First-principles data

intermediate species in the vapor-phase ligand exchange of B(CH₃)₃ with BH₃ producing BH(CH₃)₂ and BH₂CH₃, singlet, with both the old and the new bonds
functional: ωB97M-V//ωB97X-D3(BJ)
remark: not checked against measurements
enthalpy at 298 K relative to the separated reactants: -72.5 kJ/mol

reactant complex of the gas-phase abstraction Ir(EtCp)(cod) + CH3 → Ir(cyclo[C(CH2CH2)CHCHCHCH])(cod) + CH4, doublet; cod: 1,5-cyclooctadiene
functional: r2SCAN-D4//ωB97X-D3(BJ)
remark: not checked against measurements
enthalpy at 298 K relative to the separated reactants: -1.0 kJ/mol

the reactant complex of the gas-phase reaction WCl5 + cyclo[NHSiH2NHSiH2] → W(NHSiH2NHSiH2Cl)Cl4, doublet; second reactant: a molecular model of a silazane ring of two Si; surface modeled: silicon nitride
functional: PBE0-D3(BJ)//ωB97X-D3(BJ)
remark: not checked against measurements; a structure keeps a stray imaginary mode; strong spin-orbit coupling is left out
enthalpy at 298 K relative to the separated reactants: -104.6 kJ/mol

the product complex of the gas-phase ligand exchange RhCl(CO)2 + SiH2Cl2 → RhH(CO)2 + SiHCl3, singlet
functional: PW6B95-D3(BJ)//ωB97X-D3(BJ)
remark: not checked against measurements
enthalpy at 298 K relative to the separated reactants: -98.3 kJ/mol

pre-reaction complex of the gas-phase protolysis MoOCl₄ + H₂O₂ → MoO(OOH)Cl₃ + HCl, singlet
functional: ωB97M-V//ωB97X-D3(BJ)
remark: not checked against measurements
enthalpy at 298 K relative to the separated reactants: -55.2 kJ/mol

the reactant complex of the gas-phase reaction Hf(CH3O)3Cp + Si(OH)(CH3)(OSiH3)2 → Hf(OSi(CH3)(OSiH3)2)(CH3O)3 + CpH, singlet; second reactant: a molecular model of a silanol beside a methyl; surface modeled: a low-k organosilicate
functional: ωB97M-V//ωB97X-D3(BJ)
remark: not checked against measurements
enthalpy at 298 K relative to the separated reactants: -65.4 kJ/mol

reactant complex of the gas-phase abstraction Ir(EtCp)(cod) + CH3 → Ir(cyclo[C(CHCH3)CHCHCHCH])(cod) + CH4, doublet; cod: 1,5-cyclooctadiene
functional: ωB97M-V//ωB97X-D3(BJ)
remark: not checked against measurements
enthalpy at 298 K relative to the separated reactants: -3.6 kJ/mol

the product complex of the gas-phase ligand exchange Ga(CH3)3 + Zn(C2H5)2 → Ga(C2H5)(CH3)2 + Zn(C2H5)(CH3), singlet
functional: r2SCAN-D4//ωB97X-D3(BJ)
remark: not checked against measurements
enthalpy at 298 K relative to the separated reactants: -35.9 kJ/mol

product complex of the gas-phase protolysis WH2Cp2 + HI → WH2CpI + CpH, singlet
functional: PBE0-D3(BJ)//ωB97X-D3(BJ)
remark: not checked against measurements
enthalpy at 298 K relative to the separated reactants: -38.2 kJ/mol

intermediate structure in the gas-phase conversion of RhCl(CO)₂ and SiH₄ into RhH(SiH₃)Cl(CO)₂ by oxidative addition, singlet, with both the old and the new bonds
functional: r2SCAN-D4//ωB97X-D3(BJ)
remark: not checked against measurements
enthalpy at 298 K relative to the separated reactants: -75.6 kJ/mol

pre-reaction complex of the gas-phase protolysis ZrF₄ + CH₃OH → Zr(CH₃O)F₃ + HF, singlet
functional: r2SCAN-D4//ωB97X-D3(BJ)
remark: not checked against measurements
enthalpy at 298 K relative to the separated reactants: -80.0 kJ/mol

pre-reaction complex of the gas-phase protolysis AlH(CH₃)₂ + N₂H₄ → AlH(NH₂NH)(CH₃) + CH₄, singlet
functional: r2SCAN-D4//ωB97X-D3(BJ)
remark: not checked against measurements
enthalpy at 298 K relative to the separated reactants: -114.4 kJ/mol